Simulation summary

Task: estimate the LDA result for CoPdAgIn (space group Pmmm) (remark: doubtful: it relaxed to a cell whose proportions differ from the given one's by over 8%).
Answer: density of states within about 0.2 eV of the Fermi energy 0.926 states/eV per atom, mean Fermi velocity ⟨v_F⟩ 2.198 10⁵ m/s, degree of spin polarisation around E_F -71.34 % and highest spin magnetic moment among all atomic sites 0.920 μB

Task: estimate the r2SCAN result for ScZrRuCo (space group F-43m) (remark: doubtful: a missing or small moment may come from starting with too little spin, or none).
Answer: density of states within about 0.2 eV of the Fermi energy 0.432 states/eV per atom and mean Fermi velocity ⟨v_F⟩ 3.565 10⁵ m/s

Q: What does LDA give for rhombohedral CsIrS2 (space group R-3m, #166) (remark: doubtful)?
A: The density of states within about 0.2 eV of the Fermi energy is 0.594 states/eV per atom.

Q: What does HSE06 give for tetragonal TiAgAl5 (space group P4/mmm, #123)?
A: The density of states within about 0.2 eV of the Fermi energy is 0.291 states/eV per atom.

Task: estimate the LDA result for orthorhombic AuSb (space group Cmcm, #63).
Answer: density of states within about 0.2 eV of the Fermi energy 0.387 states/eV per atom and mean Fermi velocity ⟨v_F⟩ 7.957 10⁵ m/s

Task: estimate the HSE06 result for Ti5TaIr2 (space group P-4m2).
Answer: density of states within about 0.2 eV of the Fermi energy 0.751 states/eV per atom

Task: estimate the HSE06 result for delta-tungsten mononitride (strained +1.8% in shear between [1-100] and [11-20]).
Answer: density of states within about 0.2 eV of the Fermi energy 0.426 states/eV per atom, mean Fermi velocity ⟨v_F⟩ 8.464 10⁵ m/s, ΔE vs. the undeformed cell 2.669 meV atom⁻¹ and shear stress τ 4.834 GPa

Q: What does HSE06 give for cubic TiNb3C4 (space group Pm-3m, #221) (constrained to the Nb3CrC4 lattice)?
A: The density of states within about 0.2 eV of the Fermi energy is 0.286 states/eV per atom.

Task: estimate the HSE06 result for tetragonal LaTiNi2Zn (space group I-4m2, #119).
Answer: density of states within about 0.2 eV of the Fermi energy 0.813 states/eV per atom

Q: What does HSE06 give for cubic Ca3GaO (space group Pm-3m, #221) (biaxial ε_∥ = +1.6%, (001) plane)?
A: The density of states within about 0.2 eV of the Fermi energy is 0.505 states/eV per atom.

Q: What does HSE06 give for tetragonal Ti2IrSi3 (space group P4/mmm, #123)?
A: The density of states within about 0.2 eV of the Fermi energy is 0.398 states/eV per atom.

Task: estimate the AM05 result for tetragonal WCo2Ni (space group P4/mmm, #123).
Answer: density of states within about 0.2 eV of the Fermi energy 0.514 states/eV per atom and mean Fermi velocity ⟨v_F⟩ 2.392 10⁵ m/s

Task: estimate the r2SCAN result for orthorhombic Ti5Pt (space group Cmmm, #65).
Answer: density of states within about 0.2 eV of the Fermi energy 1.179 states/eV per atom, arithmetic mean of the Voigt and Reuss shear moduli 42.61 GPa, Young's modulus E in the Hill approximation 116.1 GPa, Hill-averaged Poisson ratio 0.362, polycrystalline longitudinal sound velocity 5.184 km/s and shear sound speed (polycrystalline) 2.411 km/s

Task: estimate the PBEsol result for Fe3Si (space group Fm-3m) (-0.8% uniaxial strain along [001]).
Answer: density of states within about 0.2 eV of the Fermi energy 0.902 states/eV per atom, mean Fermi velocity ⟨v_F⟩ 2.061 10⁵ m/s, degree of spin polarisation around E_F 13.37 %, highest spin magnetic moment among all atomic sites 2.483 μB, ΔE vs. the undeformed cell 0.404 meV atom⁻¹ and axial stress under uniaxial loading (tensile positive) -1.420 GPa
Experimentally, unstrained Fe3Si (Cu2MnAl type, Fm-3m) has an ordered moment of 2.15 μB (for Fe, Fe II site).

Q: What does r2SCAN+D3(BJ) give for Pt3SeS3Te2 (space group P3m1) (-1.2% biaxial strain in the (0001) plane)?
A: The density of states within about 0.2 eV of the Fermi energy is 0.252 states/eV per atom, the ΔE vs. the undeformed cell is 2.948 meV atom⁻¹ and the average in-plane stress (σ_xx + σ_yy)/2 (tensile > 0) is -1.982 GPa.

Task: estimate the LDA result for 2H-niobium diselenide.
Answer: density of states within about 0.2 eV of the Fermi energy 0.966 states/eV per atom

Q: What does r2SCAN+rVV10 give for Heusler Fe2MnGa (remark: not the ground state)?
A: The density of states within about 0.2 eV of the Fermi energy is 0.854 states/eV per atom, the mean Fermi velocity ⟨v_F⟩ is 2.825 10⁵ m/s, the degree of spin polarisation around E_F is -43.82 % and the highest spin magnetic moment among all atomic sites is 2.754 μB.

Task: estimate the WC result for tetragonal ZrTaRu (space group I4mm, #107).
Answer: density of states within about 0.2 eV of the Fermi energy 0.418 states/eV per atom and mean Fermi velocity ⟨v_F⟩ 5.449 10⁵ m/s

Q: What does r2SCAN give for cubic Y3InO (space group Pm-3m, #221) (constrained to the Y3AlO lattice)?
A: The density of states within about 0.2 eV of the Fermi energy is 0.549 states/eV per atom, the polarization-averaged intraband plasma energy is 3.931 eV and the direction-averaged ρλ is 15.42 10⁻¹⁶ Ω m².

Task: estimate the MVS result for Nb8Ag (space group I4/mmm).
Answer: density of states within about 0.2 eV of the Fermi energy 0.935 states/eV per atom

Q: What does LDA give for cubic CoNi7 (space group Fm-3m, #225) (remark: doubtful)?
A: The density of states within about 0.2 eV of the Fermi energy is 1.522 states/eV per atom.

Q: What does AM05 give for tetragonal CaRhNiSi2 (space group I-4m2, #119) (+2.4% uniaxial deformation along [110])?
A: The density of states within about 0.2 eV of the Fermi energy is 0.578 states/eV per atom, the ΔE vs. the undeformed cell is 3.498 meV atom⁻¹ and the axial stress under uniaxial loading (tensile positive) is 2.805 GPa.

Task: estimate the AM05 result for hexagonal ZrC2 (space group P6/mmm, #191) (constrained to the ZrB2 lattice).
Answer: density of states within about 0.2 eV of the Fermi energy 0.310 states/eV per atom and mean Fermi velocity ⟨v_F⟩ 8.319 10⁵ m/s

Task: estimate the MS0 result for trigonal In2AlP2Bi (space group P-3m1, #164).
Answer: density of states within about 0.2 eV of the Fermi energy 0.332 states/eV per atom